Simulation summary

r2SCAN+rVV10 run on triclinic Au(AsF₆)F₂ [P-1, triclinic] finished: formation energy = -1.78 eV/atom